RPBE on r2SCAN geometries predicts that Fe impurity in trigonal W2C (P-31m) (rich limits set by the pure elements or spontaneous vacancies, ignoring other compounds) (remark: the same calculation in r2SCAN missed its lab check) has a Q (V_W mechanism, equilibrium, W-rich, from the most stable site) of 3.79 eV and an activation energy for W-vacancy-mediated diffusion at equilibrium under C-rich conditions, referenced to the most stable site of 3.74 eV.